First-principles data

CdBeZn2Se2Te2 (space group No. 35) | SevenNet-0+D3(BJ) (machine-learned potential) | lowest q = 0 optical phonon frequency ν_opt (minus sign if imaginary): 44.67 1/cm
tungsten digermanide (WGe2) (space group No. 139) | PBE+rVV10L | density of states within about 0.2 eV of the Fermi energy: 0.263 states/eV per atom | average electron speed at the Fermi level: 4.619 10⁵ m/s